Simulation summary

TiHfCN [P4/mmm], (110)-oriented surface, 8.9 Å film
functional: r²SCAN
remark: doubtful: it includes the strain energy of another functional's geometry
surface energy σ: 1.43 J/m²

ZnGeN2 [R3m], (11-20)-oriented surface, 8.0 Å film
functional: PBE+D3
remark: doubtful: it includes the strain energy of another functional's geometry
surface energy σ: 1.62 J/m²